DFT results

- NH4HPBr3 (P-1, no. 2): r2SCAN+D4 computed bandgap energy 3.49 eV